Simulation summary

With r2SCAN, we obtain for BaCu3Zn2 (space group Cmcm) a field gradient Vzz (Ba) of -8.92 ×10²¹ V/m², a field gradient's asymmetry (Ba) of 0.57, a quadrupole coupling size (Ba) of 50.9 MHz, a highest NQR line (Ba) of 26.8 MHz, a field gradient Vzz (Zn) of 2.23 ×10²¹ V/m² and a field gradient's asymmetry (Zn) of 0.72. With r²SCAN+U, we obtain for SrMnF6 (space group P-31c) a field gradient Vzz (Sr) of -0.28 ×10²¹ V/m², a field gradient's asymmetry (Sr) of 0.00, a quadrupole coupling size (Sr) of 2.09 MHz, a highest NQR line (Sr) of 0.348 MHz, a field gradient Vzz (Mn) of -0.25 ×10²¹ V/m² and a field gradient's asymmetry (Mn) of 0.00. Calculations on PdTiTeO6 (space group P-31c) with r2SCAN yield a field gradient Vzz (O) of 9.67 ×10²¹ V/m², a field gradient's asymmetry (O) of 0.74, a quadrupole coupling size (O) of 5.99 MHz and a highest NQR line (O) of 1.65 MHz. With r2SCAN, we obtain for Ti3NiIr2ZnAl2 (space group Amm2) a field gradient Vzz (Ni) of 3.28 ×10²¹ V/m², a field gradient's asymmetry (Ni) of 0.20, a quadrupole coupling size (Ni) of 12.8 MHz, a highest NQR line (Ni) of 6.46 MHz, a field gradient Vzz (Zn) of 3.92 ×10²¹ V/m² and a field gradient's asymmetry (Zn) of 0.34. Calculations on Ti6NS2 (space group C2/m) with r2SCAN yield a field gradient Vzz (N) of 1.05 ×10²¹ V/m², a field gradient's asymmetry (N) of 0.94, a quadrupole coupling size (N) of 0.519 MHz, a highest NQR line (N) of 0.511 MHz, a field gradient Vzz (S) of -2.62 ×10²¹ V/m² and a field gradient's asymmetry (S) of 0.12. Calculations on YCu2Au4Al (space group R-3m) with r2SCAN yield a field gradient Vzz (Al) of 0.33 ×10²¹ V/m², a field gradient's asymmetry (Al) of 0.00, a quadrupole coupling size (Al) of 1.17 MHz and a highest NQR line (Al) of 0.350 MHz. With r2SCAN, we obtain for Li3BaCrN3 (space group R-3) a field gradient Vzz (N) of 0.95 ×10²¹ V/m², a field gradient's asymmetry (N) of 0.65, a quadrupole coupling size (N) of 0.471 MHz and a highest NQR line (N) of 0.429 MHz. Calculations on ordered Cd0.5Zn0.5S (space group Pmn21) with r2SCAN yield a field gradient Vzz (Cd) of -2.55 ×10²¹ V/m², a field gradient's asymmetry (Cd) of 0.02, a field gradient Vzz (Zn) of -0.76 ×10²¹ V/m², a field gradient's asymmetry (Zn) of 0.62, a quadrupole coupling size (Zn) of 2.25 MHz and a highest NQR line (Zn) of 0.634 MHz.